Calculated properties

Formula	Method	max. atomic moment [μB]	Volume magnetization μ_0M [T]	abs((N_↑ − N_↓)/(N_↑ + N_↓)) at E_F [%]	Energy gain of the FM state over the most stable alternative spin configuration [meV per magnetic atom]
Ta6Fe7 mu phase	r2SCAN meta-GGA	2.60	0.00	0.00	-16